First-principles data

1. GaAl2P2Sb (No. 119), at a pressure of 3 GPa: vdW-DF-cx computed smallest direct gap 1.040 eV
2. Ba3SrNb2O9 (barium strontium niobium oxide) (No. 164), [11-20] axis strained uniaxially by +1%: GLLB-SC computed smallest direct gap 5.559 eV
3. BiSb3S4F4 (No. 6): r2SCAN+D3(BJ) (remark: doubtful) hole effective mass m_h* harmonically averaged over directions 1.622 mₑ
4. CaF2-type nickel disilicide, +2% equibiaxial strain in (001), other strain components zero: r2SCAN meta-GGA (remark: without LO-TO splitting) highest-frequency Γ mode without LO–TO splitting 323 cm-1